First-principles data

AlN by r2SCAN+D3(BJ) => VRH shear modulus G 133.1 GPa, VRH Young's modulus 330.9 GPa, elastic stiffness constant C11 413.0 GPa, elastic stiffness constant C12 142.3 GPa, elastic stiffness constant C13 108.6 GPa, elastic stiffness constant C33 386.8 GPa; vs experimental value: shear modulus 130 GPa, Young's modulus 320 GPa (ceramic), C11 410.5 GPa (single crystal, ultrasonic pulse-echo), C12 140 GPa (hexagonal, single crystal, extracted by fitting measured SAW data, surface acoustic wave velocities), C13 99 GPa (wurtzite, 298 K), C33 388.5 GPa (single crystal, ultrasonic pulse-echo)
YLu3O3S3 [Pm] by MACE-MPA-0 (machine-learned potential) => VRH shear modulus G 29.23 GPa, VRH Young's modulus 75.91 GPa, maximum zone-centre phonon frequency ω_max of the modelled cell 532.3 cm^-1, mixing enthalpy with respect to Pm Y4O3S3 and Pm Lu4O3S3 6.292 meV per atom, Poisson's ratio (Voigt–Reuss–Hill average) 0.298, vL (polycrystal) 3.919 km s⁻¹
MgLaAuAl [F-43m] by PET-OMat-S (machine-learned potential) => VRH shear modulus G 13.72 GPa, VRH Young's modulus 38.26 GPa, elastic stiffness constant C11 79.53 GPa, elastic stiffness constant C12 50.97 GPa, elastic stiffness constant C44 13.36 GPa, Poisson's ratio (Voigt–Reuss–Hill average) 0.395
ScIn3N4 [Pm-3m] by MS2 => VRH shear modulus G 108.5 GPa, VRH Young's modulus 272.2 GPa, mixing enthalpy with respect to Fm-3m InN and Fm-3m ScN 41.25 meV per atom, Poisson's ratio (Voigt–Reuss–Hill average) 0.254, vL (polycrystal) 6.627 km s⁻¹, S-wave velocity of the polycrystalline material 3.804 km s⁻¹
FePtNi [P3m1] by SevenNet-l3i5 (machine-learned potential) => VRH shear modulus G 56.41 GPa, VRH Young's modulus 154.7 GPa, elastic stiffness constant C11 305.1 GPa, elastic stiffness constant C12 168.5 GPa, elastic stiffness constant C13 122.9 GPa, elastic stiffness constant C33 358.4 GPa
Cd6S3TeSe2 [P31m] by Stillinger-Weber (force field) => VRH shear modulus G 33.02 GPa, VRH Young's modulus 82.58 GPa, maximum zone-centre phonon frequency ω_max of the modelled cell 357.7 cm^-1, mixing enthalpy with respect to P3m1 Cd2SSe and P3m1 Cd2STe -0.013 meV per atom, Poisson's ratio (Voigt–Reuss–Hill average) 0.250, vL (polycrystal) 4.294 km s⁻¹
Cd2YBiO4Br2 [Pm] by PBEsol => VRH shear modulus G 14.89 GPa, VRH Young's modulus 39.06 GPa, maximum zone-centre phonon frequency ω_max of the modelled cell 551.4 cm^-1, Poisson's ratio (Voigt–Reuss–Hill average) 0.311, vL (polycrystal) 3.038 km s⁻¹, S-wave velocity of the polycrystalline material 1.589 km s⁻¹
Fe3Ni2 [C2/m] by EAM (force field) => VRH shear modulus G 86.59 GPa, VRH Young's modulus 228.7 GPa; vs experimental value: Fe0.60Ni0.40 (alloy, Fm-3m): shear modulus 72 GPa (paramagnetic-state modulus)
GaAlGeO5 [Pc] by PBE => VRH shear modulus G 62.70 GPa, VRH Young's modulus 158.8 GPa
Fe3Ni4 [R3m] by EAM (force field) => VRH shear modulus G 54.85 GPa, VRH Young's modulus 146.4 GPa, elastic stiffness constant C11 268.9 GPa, elastic stiffness constant C12 104.9 GPa, elastic stiffness constant C13 72.24 GPa, elastic stiffness constant C33 291.2 GPa
SnSiO4 [P2] by SevenNet-l3i5 (machine-learned potential) => VRH shear modulus G 17.47 GPa, VRH Young's modulus 41.93 GPa
TiBrCl [P4/nmm] by PET-OMat-S+D3(BJ) (machine-learned potential) => VRH shear modulus G 36.59 GPa, VRH Young's modulus 89.78 GPa, elastic stiffness constant C11 103.6 GPa, elastic stiffness constant C12 72.37 GPa, elastic stiffness constant C13 -2.21 GPa, elastic stiffness constant C33 151.3 GPa